crystal	space group	system	functional	remark	result
gallium aluminum antimonide (GaAl2Sb3)	P3m1	-	HSE06 hybrid DFT	-	calculated band-gap energy 1.3 eV
Cs2GaH4F	P4/mmm	with the lattice vectors of Cs2AlH4F	HSE06+BSE	-	E_b^exc of the direct-exciton ground state 0.864 eV
strontium calcium oxide (Sr3CaO)	Pm-3m	-	GGA-PBEsol	-	ν (Hill average) 0.316
niobium vanadium fluoride (NbVF6)	Fm-3m	-	PBEsol+DMFT	not the ground state	max. long-lived d moment (PM state) 2.954 μ_B; largest unscreened (instantaneous) d-shell local moment 3.001 μ_B